compound  space group  system  functional  remark  result
Ti3Re8Al  P3m1  -  DFT-LDA  -  electronic DOS in a window of about ±0.4 eV centered on the Fermi energy 0.838 states/eV per atom
Sb2SeTe2  P-1  two-dimensional crystal, N = 2 layers  rVV10  -  E_vac − E_VBM 5.13 eV
La5Cu4Zn (110)  P4/mmm  10.2 Å thick layer  GGA-PBEsol  -  E_surf 0.83 J/m^2
BaNpP2O8  C2/c  neutral Np vacancy, 48-atom cell  GGA-PBEsol  -  average outward relaxation of the first-neighbor shell around the defect 0.265 Å; max. displacement of host atoms 0.550 Å
orthorhombic calcium tin oxide  -  Bi on the Ca site (Bi_Ca), 1 out of 8  HSE  doubtful: it includes the strain energy of another functional's geometry  ΔE_sub 6.48 eV
magnesium carbodiimide (010)  Pnma  8.1 Å thick layer  DFT-LDA  -  E_vac − E_VBM 5.62 eV
Mg3HgZn2Te6  P3m1  -  r²SCAN  -  calculated maximum gap around the Fermi energy 1.141 eV; calculated energy separation between the highest filled and lowest empty states 1.141 eV
ZrAu3Al2  P63/mmc  -  r²SCAN  -  cell length a 4.421 Å; unit cell dimension c 12.43 Å
Tl2Pb2Se3  C2/m  -  GGA-PBEsol  -  bulk elastic modulus 25 GPa
iron tetraphosphide (010)  C2221  10.1 Å thick layer  HISS  -  E_vac − E_VBM 5.12 eV
SnSi6C7  R3  neutral vacancy on the Si sublattice (V_Si) (site 2 of 2), 28-atom supercell, referenced to the pure elements  r²SCAN  -  formation energy 7.53 eV
rhombohedral molybdenum diboride  -  Mn on the Mo site (Mn_Mo), 1 out of 8  r²SCAN  doubtful: a missing or small moment may come from starting with too little spin, or none  ΔE_sub 1.24 eV